Calculated properties

With r²SCAN, we obtain for LiCaSn in P-6m2 a DOS near E$_F$ (about ±0.4 eV) of 0.429 states/eV per atom. With PBE+D3(BJ), we obtain for Hf$_3$Zr$_4$TaS$_{16}$ in P3m1 a DOS near E$_F$ (about ±0.4 eV) of 0.132 states/eV per atom and a mixing energy relative to HfZrS$_4$ and ZrTaS$_4$ in the P$\bar{3}$m1 structure of 5.880 meV/atom. With r2SCAN+rVV10, we obtain for the point defect $\mathrm{Sn_{Sb}}$ in ScGeSbTe$_4$ in R3m (1 in every 4 substituted) a DOS near E$_F$ (about ±0.4 eV) of 0.114 states/eV per atom. With GGA-PBEsol, we obtain for Ta substituting for Mo in MoSiC2 in P63mc (25% Ta) (remark: doubtful: the average over energy may be far from the value at the Fermi level itself, and can even change the other way) a DOS near E$_F$ (about ±0.4 eV) of 0.441 states/eV per atom.